DFT results

- orthorhombic WCoYO6 in #33: DFT (r2SCAN) calculated density 7.17 g/cm^3, decomposition energy (negative if stable) 28 meV per atom, cohesion energy 6.29 eV/atom
- Ni11Ir2B12 in C2/m: DFT (r2SCAN) calculated density 9.18 g/cm^3, cohesion energy 5.80 eV/atom, DOS at EF 0.323 per eV per atom
- triclinic AuAs11S12Br12 in #1: HSE06+D3 calculated density 4.47 g/cm^3
- orthorhombic AuNa2As in #63: DFT (r2SCAN) calculated density 5.88 g/cm^3, decomposition energy (negative if stable) -76 meV per atom, cohesion energy 2.70 eV/atom
- orthorhombic CoHPO3·H2O in #29: r2SCAN+U+rVV10 calculated density 2.96 g/cm^3, decomposition energy (negative if stable) 11 meV per atom
- CuHf4Se4S4 in F-43m: DFT (r2SCAN) calculated density 6.67 g/cm^3, decomposition energy (negative if stable) 48 meV per atom, cohesion energy 5.45 eV/atom, DOS at EF 0.30 per eV per atom
- monoclinic GaLa4Te3 in #13: r2SCAN+rVV10 calculated density 6.26 g/cm^3, decomposition energy (negative if stable) 10 meV per atom, cohesion energy 5.01 eV/atom, DOS at EF 0.38 per eV per atom
- Zn8Hf12N9 in P-3: DFT (r2SCAN) calculated density 11.67 g/cm^3, decomposition energy (negative if stable) 98 meV per atom, cohesion energy 5.72 eV/atom, DOS at EF 0.31 per eV per atom
- LiAl2TaW2N6 in Cmcm: DFT (r2SCAN) calculated density 10.49 g/cm^3, decomposition energy (negative if stable) 27 meV per atom, cohesion energy 6.28 eV/atom
- hexagonal Ti2Zr2C3As in #194: DFT (r2SCAN) calculated density 6.10 g/cm^3, decomposition energy (negative if stable) 51 meV per atom, cohesion energy 6.83 eV/atom, DOS at EF 0.26 per eV per atom
- tetragonal Ho3LiSe4 in #139: DFT (r2SCAN) calculated density 7.45 g/cm^3, decomposition energy (negative if stable) -5 meV per atom, DOS at EF 0.31 per eV per atom
- HfTiO4 in P2/c: DFT (r2SCAN) calculated density 7.26 g/cm^3, decomposition energy (negative if stable) 19 meV per atom, cohesion energy 7.28 eV/atom [measured: HfTiO4 (Pbcn): density = 7.21 g/cm³]